At the PBEsol level, Co2PdNiGe4 in Pm shows a volume per atom of 13.6 Å^3/atom.